formula  symmetry  system  theory  remark  ΔEf [eV]
Nb4ZnSnC2  P-6m2  neutral C vacancy, 32-atom cell, from the pure elements  DFT (r2SCAN)  -  2.73
Ba2Au3Cu  Fmmm  neutral Ba vacancy (next to 10 Au and 2 Cu), 36-atom cell, from the pure elements  DFT (r2SCAN)  -  3.18
Zr₆CoAs₂  P31m, No. 157  neutral zirconium vacancy (VZr) (13-fold site), 27-atom cell, from the pure elements  SevenNet-l3i5 (machine-learned potential)  -  2.14
Ba₂BiNbO₆  I4/m, No. 87  neutral niobium vacancy (VNb), 40-atom cell, from the pure elements  DFT (r2SCAN)  doubtful  11.07
FeCoPdNi  P4mm, No. 99  neutral cobalt antisite on the palladium site (CoPd), 32-atom cell, from the pure elements  DFT (r2SCAN)  doubtful: it includes the strain energy of another functional's geometry  -0.23
CoCuSn₂  P6̄m2, No. 187  neutral cobalt vacancy (VCo), 32-atom cell, from the pure elements  AM05  doubtful: it includes the strain energy of another functional's geometry  0.49
Sr₄TaTi₃O₁₂  Im3̄m, No. 229  neutral strontium vacancy (VSr), 40-atom cell, from the pure elements  MACE-MPA-0 (machine-learned potential)  -  3.90
ordered MoVS₂.₅Se₁.₅  Pm, No. 6  neutral vanadium vacancy (Vac_V) (next to 1 S and 5 Se), 24-atom cell, from the pure elements  PET-MAD-S 1.6 (machine-learned potential)  doubtful: it includes the strain energy of another functional's geometry  4.87
Hf₃Ta₂S₃Se₇  P3m1, No. 156  neutral sulfur vacancy (VS) (site 1 of 3), 45-atom cell, from the pure elements  optB88-vdW  doubtful: it includes the strain energy of another functional's geometry  3.37
Zr₃Nb₂N₅  C2/m, No. 12  neutral hydrogen at an interstitial site (Hᵢ), 30-atom cell, from the pure elements  DFT (PBEsol)  -  1.42
TaNb₂Si₂  P4/mbm, No. 127  neutral niobium vacancy (VNb), 30-atom cell, from the pure elements  TM  doubtful: it includes the strain energy of another functional's geometry  3.04
Sc₃PtC  Imma, No. 74  neutral platinum vacancy (VPt), 30-atom cell, from the pure elements  hybrid DFT (HSE06)  doubtful: it includes the strain energy of another functional's geometry  3.18
Ge3SiC  C2/m  neutral C-on-Si antisite, 30-atom cell, from the pure elements  hybrid DFT (HSE06)  doubtful: it includes the strain energy of another functional's geometry  0.96
Y₂ZrN₃  I4/mmm, No. 139  neutral oxygen at an interstitial site (Oᵢ), 30-atom cell, from the pure elements  optB88-vdW  doubtful: it includes the strain energy of another functional's geometry  -1.58
ordered Ba₀.₂₅Sr₀.₅Ca₀.₂₅Se  P2/m, No. 10  neutral selenium vacancy (VSe) (next to 2 Ba, 1 Ca and 3 Sr), 32-atom cell, from the pure elements  DFT (r2SCAN)  -  5.07
cubic K₃Bi  Fm3̄m, No. 225  neutral bismuth vacancy (VBi), 32-atom cell, K-rich  DFT (PBEsol)  doubtful  1.10
HfRh4NiZn2  P4/mmm  neutral Ni-on-Hf antisite, 32-atom cell, from the pure elements  DFT (r2SCAN)  -  3.11
Au₄ZnGe  Fddd, No. 70  neutral gold antisite on the zinc site (AuZn), 36-atom cell, from the pure elements  PET-OMat-S (machine-learned potential)  doubtful: it relaxed to a cell whose proportions differ from the given one's by over 8%  0.47
ordered Ga₀.₆₂₅Al₀.₃₇₅Sb  Amm2, No. 38  neutral gallium vacancy (VGa) (site 2 of 3), 32-atom cell, from the pure elements  DFT (PBEsol)  doubtful  2.11
MoNi8  I4/mmm  neutral H interstitial, 27-atom cell, Mo-rich  DFT (PBEsol)  -  -0.19
Hf3N  P6322  neutral N vacancy, 24-atom cell, Hf-rich  DFT (PBEsol)  -  0.26
MgIrCuAl  F4̄3m, No. 216  neutral iridium antisite on the copper site (IrCu), 32-atom cell, from the pure elements  DFT (r2SCAN)  doubtful  -1.17
W₂MoReS₈  Imm2, No. 44  neutral rhenium antisite on the tungsten site (ReW), 24-atom cell, from the pure elements  MS1  doubtful: it includes the strain energy of another functional's geometry  1.77
HfZrCoSi₂  C2/m, No. 12  neutral cobalt antisite on the hafnium site (CoHf), 30-atom cell, from the pure elements  hybrid DFT (HSE06)  doubtful: it includes the strain energy of another functional's geometry  0.56
NbSi₄C₅  I4̄m2, No. 119  neutral carbon vacancy (VC) (site 2 of 3), 50-atom cell, from the pure elements  hybrid DFT (HSE06)  doubtful: it includes the strain energy of another functional's geometry  4.32
ZnVAlO₄  Imma, No. 74  neutral aluminum antisite on the zinc site (Al_Zn), 28-atom cell, from the pure elements  DFT (r2SCAN)  -  -2.67
Y₄GeBiSe₂  P2/m, No. 10  neutral carbon at an interstitial site (Cᵢ), 32-atom cell, from the pure elements  mBEEF  doubtful: it includes the strain energy of another functional's geometry  2.08
AuAsS₄  P1̄, No. 2  neutral gold antisite on the sulfur site (AuS) (site 3 of 4), 36-atom cell, from the pure elements  DFT (LDA)  doubtful: it includes the strain energy of another functional's geometry  1.23
ordered Ga₀.₆Al₀.₄P₀.₈Sb₀.₂  Imm2, No. 44  neutral gallium antisite on the aluminum site (GaAl) (next to 2 P and 2 Sb), 50-atom cell, from the pure elements  hybrid DFT (HSE06)  -  0.24
InGa₃Al₃As₇  R3m, No. 160  neutral aluminum antisite on the arsenic site (AlAs) (site 3 of 7), 42-atom cell, from the pure elements  DFT (r2SCAN)  -  2.91
IrPd₇  Fm3̄m, No. 225  neutral iridium vacancy (VIr), 32-atom cell, Ir-rich  DFT (r2SCAN)  -  1.03
CaMgAl4  F-43m  neutral Al vacancy, 48-atom cell, from the pure elements  optB88-vdW  doubtful: it includes the strain energy of another functional's geometry  0.69